Computed values

crystal; space group; functional; remark; reciprocal of the direction-averaged inverse hole effective mass [m_0]
Zn2WMoN4; P-6m2, #187; rev-vdW-DF2; doubtful: the gap is so narrow that the bands may be inverted; 0.768
Cu2SiSSe2; Cmc21; r2SCAN; -; 0.677